TaFeRu2 (space group Fm-3m) by DFT (PBEsol) → room-temperature resistivity 16.0 μΩ·cm
NaMnF3 (space group Pnma) by r²SCAN+U → ΔEf -2.97 eV/atom
Sn2CaSrTe4 (space group P2/m, No. 10), T/K = 300 by r²SCAN+rVV10 → wavenumber below which vibrational modes carry 50% of the heat current 34 cm-1, wavenumber below which vibrational modes carry 90% of the heat current 88 cm-1
AlPrH6 (space group R-3m, No. 166) by r2SCAN meta-GGA → dNN(Al–H) 1.72 angstrom, dNN(Pr–H) 2.41 angstrom
SnMnCu2Te2Se2 (space group C2, No. 5), T/K = 300 by r²SCAN+rVV10 → third-order anharmonic force in classically sampled thermal configurations as a percent of the harmonic force 23, 4ph percentage of the scattering rate of heat-carrying modes 16, tunnelling contribution as a percentage of thermal conductivity 2
X2-Sc2SiO5, T/K = 300 by r2SCAN meta-GGA → wavenumber below which vibrational modes carry 50% of the heat current 75 cm-1, wavenumber below which vibrational modes carry 90% of the heat current 269 cm-1
Bi2GaHf6 (space group P-62m, No. 189) by PBEsol with spin–orbit coupling → energy below which phonons contribute half of the electrical resistivity at 77 K 11 meV
Sn2CdBeP4 (space group I-4, No. 82), electron transport by HSE06 with spin–orbit coupling → thermoelectric power (TEP) at 600 K with doping of 1e+18 per cubic centimetre -514 uV/K, thermoelectric power (TEP) at 600 K with doping of 1e+19 per cubic centimetre -320 uV/K, thermoelectric power (TEP) at 600 K with doping of 1e+20 per cubic centimetre -154 uV/K, thermoelectric power (TEP) at 600 K with doping of 1e+21 per cubic centimetre -96 uV/K